Formula & System & Method & Remark & Result \\
\hline
bare Ru(0001) slab & tetrakis(ethylmethylamido)hafnium adsorbed on a full inhibitor layer of acetic acid (bound by AcOH → C2H3O2* + ½ H2; 7.6 per nm²), less one molecule per cell,, 1.57 nm² cell & r²SCAN+rVV10 & - & shortest distance from the molecule's H to an inhibitor's H 2.20 Å; height of the precursor's Hf above the undisturbed layer's top heavy atom 3.9 Å; net Bader charge of the adsorbed molecule 0.01 e \\
bare W(110) slab & bis(ethylbenzene)molybdenum adsorbed on a full inhibitor layer of pyridine (bound by pyridine → C5H4N* + ½ H2; 4.7 per nm²), less one molecule per cell,, 1.48 nm² cell & r²SCAN+rVV10 & - & shortest distance from the molecule's H to an inhibitor's H 2.19 Å; height of the precursor's Mo above the undisturbed layer's top heavy atom 2.6 Å; net Bader charge of the adsorbed molecule 0.07 e \\
bare (100) face of TiN & tricarbonyl(trimethylenemethane)ruthenium adsorbed on a full inhibitor layer of acetylacetone (enol) (bound by Hacac → C5H7O2* + ½ H2; 3.4 per nm²), 1.78 nm² cell & r²SCAN+rVV10 & its electronic state is in doubt & shortest distance from the molecule's H to an inhibitor's H 2.29 Å; height of the precursor's Ru above the undisturbed layer's top heavy atom 3.6 Å; net Bader charge of the adsorbed molecule -0.02 e \\